First-principles data

At the TASK level, an O vacancy near the interface of orthorhombic Hf0.5Zr0.5O2(100) on amorphous SiO2 (4.5 Å into the orthorhombic Hf0.5Zr0.5O2 from interface 1, at a site bonded to 2 Hf + 1 Zr) (remark: one site in one model; the same calculation in HSE06 missed its lab check) shows a Fermi energy, from the orthorhombic Hf0.5Zr0.5O2 VBM, at which charge states +2 and +1 are equally stable of 3.38 eV and a Fermi energy, from the orthorhombic Hf0.5Zr0.5O2 VBM, at which charge states +1 and 0 are equally stable of 3.87 eV. At the r²SCAN on r²SCAN+rVV10 geometries level, a Ti atom (bonded to 4 Cl, and to 3 O of the surface) of intact adsorbed TiCl4 on bare α-Al2O3(0001) (coverage 0.73 per nm²) (remark: partly dissociated, with a bond stretched by over 18%) shows an atoms-in-molecules (AIM) charge on Ti in the ground state of 2.15 e. At the r²SCAN+rVV10 level, the reaction Ge-S + HF → Ge-F + H-S of one molecule with one Ge-S bond in glassy GeS2 (at one 2.27 Å bond picked as typical, with the attacked Ge bonded to 4 S, and the leaving S to 2 Ge at an angle of 82° to the bond) (remark: this method missed its lab check on reaction energies; a learned potential made the glass) shows a reaction Gibbs energy at 25 °C and 1 bar partial pressure of each gas of 0.16 eV, a reaction Gibbs energy at 400 °C and 1 bar partial pressure of each gas of 0.68 eV and a reaction Gibbs energy at 900 °C and 1 bar partial pressure of each gas of 1.33 eV. At the transition-state theory on optB88-vdW//r²SCAN+rVV10 level, the reaction O-H* + MoO2Br2 → O-MoO2Br* + HBr on amorphous HfO2 with 6.7 OH per 100 Å² of surface (1.19 nm² cell, gas at 10 Pa) (remark: r2SCAN+rVV10 missed its lab check on sticking probabilities; one patch of a glass that a learned potential made; with estimated vibrations) shows an Arrhenius activation energy for reaction from the adsorbed state (250 °C) of 0.85 eV, a decadic logarithm of the rate coefficient in s⁻¹ for reaction out of the adsorbed state at 250 °C of 4.9, a log10 of the back-reaction rate constant in s⁻¹ at 250 °C of 8.5 and a log10 γ (γ = reaction probability per collision) at 250 °C of 0.0. At the HSE06 level, a vacancy of O in beta-Ga2O3 (C2/m) (charge +1, spin 1/2, on the O site with 3 Ga at a mean 1.91 Å, about Cs symmetry, nucleus: O with 3 Ga at 1.85 to 1.90 Å, 3.47 Å from the atom with the most spin, mean of 2 alike) (remark: this charge is never the stable one) shows a ¹⁷O principal hyperfine coupling constant (smallest in magnitude) of -15.1 MHz, an intermediate-magnitude principal value of the ¹⁷O hyperfine tensor of -15.2 MHz, a largest-magnitude principal value of the ¹⁷O hyperfine tensor of -21.6 MHz and an A_iso^core(¹⁷O) of 1.25 MHz. According to r²SCAN+rVV10 on rev-vdW-DF2 geometries, an ordered monolayer of the amine C12H27N (R-NH2 → RNH2*, R = dodecyl) on unmodified cobalt (0001) (3.81 molecules per nm², 1 per cell) (remark: not checked against measurements; uncertain by about 0.2 μB) has a change in the ferromagnetic slab's spin magnetic moment on monolayer formation of -0.1 μB per molecule. At the r²SCAN with semicore states level, a Ga atom (bonded to 4 O at 1.83 to 1.93 Å) in non-crystalline InGaZnO4 (defect-free, quenched sample 8) (remark: such values missed their lab check; a learned potential made the glass) shows a C_Q(⁷¹Ga) of 23.9 MHz. At the r²SCAN+rVV10//rev-vdW-DF2 level, the reaction Ru(CH3C(CH)CHC(CH2)CH3)* → Ru* + CH3C(CH)CHC(CH2)CH3* on Ru(0001) (remark: this method puts whole depositions too far uphill) shows an energy change of the surface reaction, each species adsorbed on its own of -0.49 eV. At the rev-vdW-DF2 level, Mo/N-terminated β-Mo2N(001) with adsorbed PF3 (remark: some starts fell apart, so it may be short-lived) shows a change in zero-point energy upon adsorption of 0.03 eV, a sum of net atomic Bader charges over the adsorbate of -0.38 e, a ΔΦ upon adsorption (1 adsorbate per 1.08 nm²) of 0.26 eV and a highest harmonic vibrational frequency of the adsorbate of 779 cm⁻¹. According to r²SCAN, an O atom (bonded to 2 In and 2 Zn at 2.08 to 2.22 Å) in amorphous 2:1:1 indium-gallium-zinc oxide (defect-free, quenched sample 2) (remark: such values missed their lab check; a learned potential made the glass) has an oxygen-17 quadrupolar coupling C_Q of 2.06 MHz and an electric-field-gradient (EFG) asymmetry η of 0.25. According to HSE06, V_N near the Si3N4/GaN interface on the polar faces of GaN (5.5 Å into the amorphous Si3N4 from interface 1, the Ga face, (0001), of GaN against Si3N4, at a site bonded to 3 Si, Fermi level at the VBM of GaN, against N2 molecules) (remark: one site in one model; includes a wider rearrangement of the stack; the defect moves or rebonds away from this site; not converged with the cell's size; not checked against measurements) has a formation energy (q = -1) of 4.49 eV. At the PBEsol on r²SCAN geometries level, an extra Mg atom in amorphous Ta36Si14N50 (relaxed from the largest voids, mean over sites) (remark: the same calculation in r2SCAN missed its lab check; a learned potential made the glass; some hops end in hardly any well; the glass settled further at some sites; single hops understate the barrier to diffusion) shows a lowest hopping barrier (single jump) of 2.11 eV and an E_sol(TS) of the lowest-barrier hop, ref. bulk Mg of 1.10 eV. According to r²SCAN+rVV10, monoclinic (P21/c) Hf0.5Zr0.5O2 with Y on 6.25% of the cation sites, Ce on 3.12% of the cation sites and compensating vacancies on 1.56% of the O sites (stress-free, one quasi-random Zr15Hf14Y2CeO63 cell) (remark: not checked against measurements) has a tr(ε_∞)/3 of 4.71. At the r²SCAN level, an O atom (bonded to 4 In; 3.82 Å from the defect) at interstitial H (charge -1; as a hydroxyl; nearest metals Zn at 2.3 Å, Zn at 2.6 Å, Zn at 2.6 Å, In at 2.7 Å and Ga at 3.0 Å) in amorphous In-Ga-Zn oxide (In:Ga:Zn = 5:1:3) (remark: such values missed their lab check; a learned potential made the glass; it may ionize in a larger cell; metals trap two of the electrons, and in HSE06 such forms are almost never as stable as charge +1) shows an oxygen-17 quadrupolar coupling C_Q of -2.15 MHz and an electric-field-gradient (EFG) asymmetry η of 0.76. At the ωB97M-V//ωB97X-D3(BJ) level, the gas-phase dissociative ionization e⁻ + MeCpH → C5H5⁺ (SMILES [C]1=CC=CC1) + CH3 + 2 e⁻ (parent molecule: 1-methylcyclopentadiene) (remark: a ground state's spin is unsure) shows a thermochemical reaction threshold ΔE(0 K) of 12.85 eV. According to ωB97M-V//ωB97X-D3(BJ), the gas-phase unimolecular decomposition of the NHBr cation to NH + Br⁺ (remark: not checked against measurements; a ground state's spin is unsure) has a dissociation energy (T = 0 K) of 3.64 eV.